DFT results

HSE06 hybrid DFT gives interstitial N in beta-Ga2O3 in C2/m (charge 0, spin 1/2, about C1 symmetry, nucleus: O with 3 Ga at 1.83 to 1.97 Å, 3.63 Å from the atom with the most spin) a p-orbital spin population in the atom's PAW sphere of 0.009 electrons.

HSE06 hybrid DFT gives a complex of an interstitial H atom and a Ge-on-Al substitution in α-Al2O3 in R-3c (charge +1, spin 1/2, about C1 symmetry, nucleus: O with 1 H at 0.99 Å and 3 Al at 1.90 to 2.08 Å, 2.45 Å from the atom with the most spin) (remark: this charge is never the stable one) a p-orbital spin population in the atom's PAW sphere of 0.013 electrons.

HSE06 hybrid DFT gives a complex of a P-on-Si substitution and a B-on-Si substitution in alpha-quartz SiO2 (charge -1, spin 1/2, about C1 symmetry, nucleus: O with 1 Si at 1.60 Å and 1 P at 1.75 Å, 1.75 Å from the atom with the most spin) (remark: this charge is never the stable one) a p-orbital spin population in the atom's PAW sphere of 0.130 electrons.

HSE06 hybrid DFT gives an As-on-O substitution in monoclinic HfO2 (charge +2, spin 1/2, on the O site with 3 Hf at a mean 2.08 Å, about C1 symmetry, nucleus: O with 3 Hf at 2.03 to 2.14 Å, 2.67 Å from the atom with the most spin) (remark: this charge is never the stable one) a p-orbital spin population in the atom's PAW sphere of 0.031 electrons.

HSE06 hybrid DFT predicts that an As-on-Ga substitution in alpha-GaN (charge +1, spin 1/2, about C3v symmetry, nucleus: N with 1 As at 1.91 Å and 3 Ga at 1.99 to 2.01 Å, 3.36 Å from the atom with the most spin, mean of 3 alike) (remark: this charge is never the stable one) has a p-orbital spin population in the atom's PAW sphere of 0.069 electrons.

HSE06 hybrid DFT predicts that Y on Si's site in beta-Si3N4 in P63/m (charge +1, spin 1, about Cs symmetry, nucleus: N with 2 Si at 1.78 Å, with the most spin) has a p-orbital spin population in the atom's PAW sphere of 1.008 electrons.

HSE06 hybrid DFT predicts that an interstitial C atom in baddeleyite (ZrO2) (charge +3, spin 1/2, about C1 symmetry, nucleus: O with 4 Zr at 2.12 to 2.27 Å, 3.02 Å from the atom with the most spin) (remark: this charge is never the stable one) has a p-orbital spin population in the atom's PAW sphere of 0.013 electrons.

HSE06 hybrid DFT predicts that a complex of a N-on-O substitution and a Ge-on-In substitution in bixbyite In2O3 (charge +1, spin 1/2, on the In site with 6 O at a mean 2.18 Å, about C1 symmetry, nucleus: O with 4 In at 2.14 to 2.23 Å, 2.85 Å from the atom with the most spin) (remark: this charge is never the stable one) has a p-orbital spin population in the atom's PAW sphere of 0.033 electrons.